Calculated properties

Mn2PtNi9 (Cmmm), neutral Ni vacancy (site 3 of 4), 24-atom cell, from the pure elements by LDA (remark: doubtful: it includes the strain energy of another functional's geometry) → formation energy 2.30 eV